Calculated properties

| Crystal | Space group | Case | Functional | Density of states N(E) averaged over approximately E$_{F}$ ± 0.4 eV [states/eV per atom] |
|---|---|---|---|---|
| Pt2NiAl3 | R3m | neutral Al interstitial, 24-atom cell | GGA-PBEsol | 0.419 |